1. silanol-terminated SiO2 (α-cristobalite, (101) face) with 4.9 single ≡Si–OH sites per nm², surface O atom (bonded to Si, and to Ga of the adsorbate; accepting an H bond from O; 0.4 Å below the adsorbate-free surface's top heavy atom) beside the adsorbed product of the step O-H* + GaEt3 → O-GaEt2* + C2H6, adsorbed at an areal density of 0.61/nm²: r²SCAN+rVV10 (remark: the product may have lower forms) oxygen–silicon bond length 1.60 Å, interatomic distance of the O-Ga bond (substrate to adsorbate) 1.89 Å, H···A contact length of the accepted hydrogen bond (D = O) 2.13 Å
2. a-InGaZnO4 (low density, 4.75 g/cc), In atom (with a share of the trapped electrons; neighbours O at 2.14, 2.18, 2.29 and 2.54 Å; nearest metal In at 2.86 Å; 1.94 Å from the defect) at an O vacancy (charge 0; the missing O was bonded to 3 In; nearest metals In at 1.9 Å, In at 2.1 Å, In at 2.4 Å, Ga at 3.3 Å and Ga at 3.6 Å): r2SCAN meta-GGA (remark: a learned potential made the glass) gain ΔNs in sphere-integrated s-state occupation, referenced to the same atom in the defect-free system 0.16